First-principles data

Q: What does PBE give for Co3 Li2 Na1 O6 [C2/m, #12]?
A: The alloy formation enthalpy from the R-3m parent compounds LiCoO2 and NaCoO2 is 20.81 meV atom⁻¹.